Crystal  Symmetry  System  Method  Result  lab value
Nb1 Pt3  I4/mmm  neutral platinum vacancy (site 1 of 2), 36-atom supercell, Pt-rich conditions  r2SCAN  ΔE$_{f}$ 1.4 eV  -
Ge12 Si1 Sn1  R3m  neutral germanium vacancy (site 9 of 12), supercell size: 42 atoms, reference: pure elements  PET-OMAD-S (machine-learned potential)  ΔE$_{f}$ 2.3 eV  -
Hf1 S3 Se3 Zr2  Cm  -  LC-ωPBE  theoretical band gap E$_{g}$ 6.1 eV  -
InP  P42/mnm  (100) surface, 14.3 Å film  r²SCAN+D3(BJ)-ATM  VBM depth below vacuum 5.5 eV  InP (F-43m): ionisation energy = 5.65 eV ((100) face, cleaned and annealed surface, UV photoemission)